r2SCAN+D4 gives Tb2CBr2 [R-3m, no. 166] a D$_{calc}$ of 6.73 g cm⁻³ and a formation energy ΔE$_{cp}$ relative to the most competing phases of -13 meV per atom.